HSE06 on r2SCAN geometries run on a-GaZnO (Ga:Zn = 1:5), Zn atom (neighbours O at 1.91, 1.96, 1.98 and 2.19 Å; nearest metal Zn at 2.87 Å; 4.74 Å from the defect) at an O vacancy holding one H (charge 0; as H on metal; the missing O was bonded to 1 Ga and 3 Zn; nearest metals Zn at 1.6 Å, Ga at 1.9 Å, Zn at 2.3 Å, Zn at 2.3 Å and Ga at 3.2 Å) (remark: a learned potential made the glass; it may ionize in a larger cell; this form is never the stable one in HSE06) finished: site-projected s spin magnetisation (PAW sphere) = 0.003 electrons, n_p↑ − n_p↓ within the atomic PAW sphere = 0.000 electrons, d component of the site-projected spin magnetisation (PAW sphere) = 0.002 electrons
LAK on r2SCAN geometries run on InGaZnO4 in the amorphous state, In atom (neighbours O at 2.10, 2.10, 2.16, 2.17, 2.21 and 2.45 Å; nearest metal Ga at 3.06 Å; 5.3 Å from the defect) at an O vacancy with one H 4.1 Å away (charge 0; as H on metal; the missing O was bonded to 2 In, 1 Ga and 1 Zn; the metals nearest to the vacant site are In at 1.9 Å, In at 2.1 Å, Zn at 2.2 Å, Ga at 3.3 Å and Ga at 3.4 Å) (remark: a learned potential made the glass; it may ionize in a larger cell; this form is never the stable one in HSE06) finished: site-projected s spin magnetisation (PAW sphere) = 0.004 electrons, n_p↑ − n_p↓ within the atomic PAW sphere = 0.001 electrons, d component of the site-projected spin magnetisation (PAW sphere) = 0.001 electrons
LAK on r2SCAN geometries run on a-GaZnO (Ga:Zn = 5:1), Ga atom (neighbours O at 1.80, 1.81 and 1.86 Å; nearest metal Ga at 2.62 Å; 1.92 Å from the defect) with the most spin in its sphere at an O vacancy holding one H (charge 0; as H on metal; the missing O was bonded to 2 Ga and 1 Zn; nearest metals Ga at 1.6 Å, Ga at 1.9 Å, Zn at 2.3 Å, Ga at 3.0 Å and Ga at 3.3 Å) (remark: a learned potential made the glass; this form is never the stable one in HSE06) finished: site-projected s spin magnetisation (PAW sphere) = 0.078 electrons, n_p↑ − n_p↓ within the atomic PAW sphere = 0.107 electrons, d component of the site-projected spin magnetisation (PAW sphere) = 0.012 electrons
LAK on r2SCAN geometries run on a-InGaO (In:Ga = 1:5), In atom (neighbours O at 2.09, 2.10, 2.11 and 2.54 Å; nearest metal Ga at 3.17 Å; 1.84 Å from the defect) with the most spin in its sphere at an O vacancy with one H 3.9 Å away (charge 0; as H on metal; the missing O was bonded to 1 In and 2 Ga; the metals nearest to the vacant site are Ga at 1.8 Å, In at 1.8 Å, Ga at 2.3 Å, In at 3.3 Å and Ga at 3.5 Å) (remark: a learned potential made the glass; this form is never the stable one in HSE06) finished: site-projected s spin magnetisation (PAW sphere) = 0.093 electrons, n_p↑ − n_p↓ within the atomic PAW sphere = 0.074 electrons, d component of the site-projected spin magnetisation (PAW sphere) = 0.003 electrons
r2SCAN run on amorphous In-Ga-Zn oxide (In:Ga:Zn = 5:1:6), In atom (neighbours O at 2.11, 2.12, 2.13, 2.15 and 2.25 Å; nearest metal Zn at 2.99 Å; 2.02 Å from the defect) at an O vacancy with one H 2.4 Å away (charge 0; as H on metal; the missing O was bonded to 2 In and 2 Zn; the metals nearest to the vacant site are In at 1.8 Å, In at 2.0 Å, In at 2.5 Å, Zn at 2.5 Å and Zn at 2.8 Å) (remark: a learned potential made the glass; it may ionize in a larger cell; this form is never the stable one in HSE06) finished: site-projected s spin magnetisation (PAW sphere) = 0.027 electrons, n_p↑ − n_p↓ within the atomic PAW sphere = 0.030 electrons, d component of the site-projected spin magnetisation (PAW sphere) = 0.012 electrons
r2SCAN run on amorphous oxide with a metal composition of In:Ga:Zn = 2:1:1, Ga atom (neighbours O at 1.83, 1.83 and 1.91 Å; nearest metal In at 2.97 Å; 1.81 Å from the defect) with the most spin in its sphere at an O vacancy with one H 3.2 Å away (charge 0; as H on metal; the missing O was bonded to 2 Ga and 1 Zn; the metals nearest to the vacant site are Ga at 1.8 Å, In at 1.9 Å, Zn at 1.9 Å, Ga at 3.2 Å and Ga at 3.3 Å) (remark: a learned potential made the glass; this form is never the stable one in HSE06) finished: site-projected s spin magnetisation (PAW sphere) = 0.086 electrons, n_p↑ − n_p↓ within the atomic PAW sphere = 0.099 electrons, d component of the site-projected spin magnetisation (PAW sphere) = 0.007 electrons
r2SCAN run on a-InGaO (In:Ga = 1:1), O atom (neighbours Ga at 2.01 Å (which has 5 O), Ga at 2.02 Å (5 O), In at 2.22 Å (6 O), In at 2.25 Å (4 O); 4.38 Å from the defect) at an O vacancy holding one H (charge 0; as H on metal; the missing O was bonded to 1 In and 2 Ga; nearest metals In at 2.1 Å, Ga at 2.1 Å, Ga at 2.2 Å, Ga at 3.1 Å and In at 3.4 Å) (remark: a learned potential made the glass; this form is never the stable one in HSE06) finished: site-projected s spin magnetisation (PAW sphere) = 0.005 electrons, n_p↑ − n_p↓ within the atomic PAW sphere = 0.054 electrons
HSE06 on r2SCAN geometries run on amorphous oxide with a metal composition of In:Ga:Zn = 1:2:1, O atom (neighbours Ga at 1.92 Å (which has 4 O), In at 2.14 Å (4 O), In at 2.17 Å (6 O); 1.97 Å from the defect) at an O vacancy with one H 3.7 Å away (charge 0; as H on metal; the missing O was bonded to 1 In and 2 Ga; the metals nearest to the vacant site are In at 1.7 Å, Ga at 1.8 Å, In at 2.7 Å, Ga at 2.8 Å and Ga at 3.2 Å) (remark: a learned potential made the glass; it may ionize in a larger cell; this form is never the stable one in HSE06) finished: site-projected s spin magnetisation (PAW sphere) = 0.009 electrons, n_p↑ − n_p↓ within the atomic PAW sphere = 0.081 electrons
LAK on r2SCAN geometries run on a-InGaO (In:Ga = 1:2), In atom (neighbours O at 2.09, 2.15, 2.17, 2.18, 2.20 and 2.30 Å; nearest metal In at 3.04 Å; 4.76 Å from the defect) at an O vacancy (charge +1; the missing O was bonded to 3 Ga; nearest metals Ga at 1.6 Å, Ga at 1.8 Å, Ga at 2.1 Å, In at 3.1 Å and Ga at 3.6 Å) (remark: a learned potential made the glass; it may ionize in a larger cell; this form is never the stable one in HSE06) finished: site-projected s spin magnetisation (PAW sphere) = 0.003 electrons, n_p↑ − n_p↓ within the atomic PAW sphere = 0.001 electrons, d component of the site-projected spin magnetisation (PAW sphere) = 0.001 electrons
LAK on r2SCAN geometries run on a-InGaO (In:Ga = 3:1), O atom (neighbours Ga at 1.87 Å (which has 5 O), In at 2.23 Å (6 O), In at 2.27 Å (6 O), In at 2.53 Å (4 O); 2.65 Å from the defect) at an O vacancy holding one H (charge 0; as H on metal; the missing O was bonded to 2 In and 1 Ga; nearest metals In at 2.0 Å, Ga at 2.2 Å, Ga at 2.9 Å, In at 3.3 Å and In at 3.6 Å) (remark: a learned potential made the glass; it may ionize in a larger cell; this form is never the stable one in HSE06) finished: site-projected s spin magnetisation (PAW sphere) = 0.009 electrons, n_p↑ − n_p↓ within the atomic PAW sphere = 0.049 electrons
r2SCAN run on amorphous oxide with a metal composition of In:Ga:Zn = 1:3:6, Ga atom (neighbours O at 1.86, 1.87 and 1.91 Å; nearest metal Zn at 3.03 Å; 2.13 Å from the defect) with the most spin in its sphere at an O vacancy holding one H (charge 0; as H on metal; the missing O was bonded to 1 In, 1 Ga and 1 Zn; nearest metals Ga at 2.1 Å, Zn at 2.2 Å, In at 2.2 Å, Zn at 3.3 Å and Zn at 3.5 Å) (remark: a learned potential made the glass; it may ionize in a larger cell; this form is never the stable one in HSE06) finished: site-projected s spin magnetisation (PAW sphere) = 0.191 electrons, n_p↑ − n_p↓ within the atomic PAW sphere = 0.132 electrons, d component of the site-projected spin magnetisation (PAW sphere) = -0.003 electrons
LAK on r2SCAN geometries run on a-GaZnO (Ga:Zn = 1:2), O atom (neighbours Zn at 1.88 Å (which has 2 O), Zn at 1.89 Å (4 O), Zn at 1.93 Å (4 O); 3.45 Å from the defect) at an O vacancy holding one H (charge 0; as H on metal; the missing O was bonded to 1 Ga and 3 Zn; nearest metals Ga at 2.0 Å, Zn at 2.0 Å, Zn at 2.5 Å, Zn at 2.5 Å and Zn at 2.8 Å) (remark: a learned potential made the glass; this form is never the stable one in HSE06) finished: site-projected s spin magnetisation (PAW sphere) = 0.012 electrons, n_p↑ − n_p↓ within the atomic PAW sphere = 0.113 electrons
LAK on r2SCAN geometries run on amorphous Ga-Zn oxide (Ga:Zn = 2:1), Zn atom (neighbours O at 1.92, 1.96, 2.05 and 2.08 Å; nearest metal Ga at 2.82 Å; 5.16 Å from the defect) at an O vacancy (charge +1; the missing O was bonded to 2 Ga and 1 Zn; nearest metals Ga at 1.9 Å, Zn at 2.2 Å, Ga at 2.7 Å, Ga at 3.1 Å and Ga at 3.3 Å) (remark: a learned potential made the glass; this form is never the stable one in HSE06) finished: site-projected s spin magnetisation (PAW sphere) = 0.003 electrons, n_p↑ − n_p↓ within the atomic PAW sphere = 0.003 electrons, d component of the site-projected spin magnetisation (PAW sphere) = 0.002 electrons
r2SCAN run on a-InZnO (In:Zn = 1:1), O atom (neighbours Zn at 1.93 Å (which has 3 O), Zn at 1.93 Å (4 O), Zn at 1.99 Å (4 O), Zn at 2.17 Å (4 O); 3.57 Å from the defect) at an O vacancy holding one H (charge 0; as H on metal; the missing O was bonded to 1 In and 2 Zn; nearest metals Zn at 1.6 Å, In at 2.1 Å, Zn at 2.3 Å, In at 2.9 Å and Zn at 3.4 Å) (remark: a learned potential made the glass; this form is never the stable one in HSE06) finished: site-projected s spin magnetisation (PAW sphere) = 0.004 electrons, n_p↑ − n_p↓ within the atomic PAW sphere = 0.075 electrons
r2SCAN run on amorphous In-Ga-Zn oxide (In:Ga:Zn = 1:1:2), O atom (neighbours Ga at 1.83 Å (which has 4 O), In at 2.03 Å (4 O), In at 2.14 Å (6 O); 4.2 Å from the defect) at an O vacancy holding one H (charge 0; as H on metal; the missing O was bonded to 1 In and 2 Zn; nearest metals Zn at 1.7 Å, Zn at 2.0 Å, In at 2.3 Å, Zn at 3.0 Å and Zn at 3.1 Å) (remark: a learned potential made the glass; this form is never the stable one in HSE06) finished: site-projected s spin magnetisation (PAW sphere) = 0.004 electrons, n_p↑ − n_p↓ within the atomic PAW sphere = 0.059 electrons
r2SCAN run on amorphous In-Ga-Zn oxide (In:Ga:Zn = 5:1:3), In atom (neighbours O at 2.03, 2.12, 2.20, 2.22 and 2.25 Å; nearest metal Zn at 3.14 Å; 2.03 Å from the defect) at an O vacancy with one H 2.4 Å away (charge 0; as H on metal; the missing O was bonded to 2 In, 1 Ga and 1 Zn; the metals nearest to the vacant site are In at 2.0 Å, In at 2.0 Å, In at 2.6 Å, In at 3.3 Å and Ga at 3.5 Å) (remark: a learned potential made the glass; the structure isn't a minimum in HSE06; it may ionize in a larger cell; this form is never the stable one in HSE06) finished: site-projected s spin magnetisation (PAW sphere) = 0.031 electrons, n_p↑ − n_p↓ within the atomic PAW sphere = 0.025 electrons, d component of the site-projected spin magnetisation (PAW sphere) = 0.009 electrons